{"compound": "YPd2Au4", "space_group": "I4/mmm", "method": "r²SCAN", "density of electronic states at εF [per eV per atom]": 0.44}
{"compound": "V6CoIr", "space_group": "Pm-3", "method": "r²SCAN", "density of electronic states at εF [per eV per atom]": 0.56}